DFT results

When a neutral Hg vacancy (site 2 of 3) in Hg4TiGeSe8 in C2 (28-atom cell, from the pure elements) is calculated with LDA (remark: doubtful: it includes the strain energy of another functional's geometry), the E_form is 2.00 eV. When a neutral missing Mg atom (VMg) in Mg₃ZnO₄ in Pm3̄m, cubic (32-atom supercell, referenced to the pure elements) is calculated with r2SCAN (remark: doubtful: it includes the strain energy of another functional's geometry), the E_form is 8.18 eV.